Computed values

According to hybrid DFT (HSE06), a molybdenum dopant on a vanadium site (Mo$_\text{V}$) in VIr$_3$ (space group Pm-3m) (1 in 8) has a N(E) within ~0.4 eV of E$_F$ of 0.376 states/eV per atom.
According to DFT (PBEsol), Si substituting for O (site 1 of 3) in gamma-Ti3O5 (space group C2/c) (1 in 20) has a N(E) within ~0.4 eV of E$_F$ of 0.609 states/eV per atom.
At the DFT (PBEsol) level, a neutral antimony monovacancy (V$_\text{Sb}$) in RhZnSb (space group F-43m) (24-atom cell) shows a N(E) within ~0.4 eV of E$_F$ of 0.529 states/eV per atom.
According to hybrid DFT (HSE06), Sc$_3$HfO$_6$ (space group P2$_1$/m) has a N(E) within ~0.4 eV of E$_F$ of 0.071 states/eV per atom.